Calculated properties

compound; symmetry; system; theory; remark; total magnetic moment per atom [Bohr magnetons per atom]
MgVO3(010) slab; #63; 15.2 Å film; DFT (PBEsol); -; 0.20
SrCoNi2; R-3m; -; DFT (r2SCAN); -; 0.62
namansilite (NaMnSi2O6); -; (001) surface, 10.4 Å film; HISS; -; 0.40
BaSr2RhO5(100) slab; #71; 5.7 Å film; DFT (PBEsol); -; 0.18
CrNbF6; #123; -; DFT (LDA); -; 0.27
CsKMoOF5; #44; -; RS-DDH; -; 0.11
Mg2TiAu3; P4/mmm; -; MS-PBEl; -; 0.17
PrCoGe; P4/nmm; -; PBEsol+SOC; doubtful: the cells may be in different spin or electronic states, so their differences needn't come from the stated change; 0.77
YFeB; #129; -; PBEsol+SOC; -; 0.27
FeIrCo4; #47; -; OFR2; not the ground state; 1.51
V4FeCo3Pt2Ni6; C2; -; DFT (PBEsol); -; 0.66
CoNiSi(110) slab; #62; 5.9 Å film; DFT (PBEsol); -; 0.29
NiSeO3(100) slab; #62; 8.8 Å film; DFT (r2SCAN); not the ground state; 0.40
Eu2PBr(10-10) slab; #166; 6.1 Å film; hybrid DFT (HSE06); -; 3.50
In2CrTeO8(010) slab; #65; 3.4 Å film; DFT (PBEsol); -; 0.17
TiMnO4(100) slab; #119; 7.4 Å film; hybrid DFT (HSE06); -; 0.50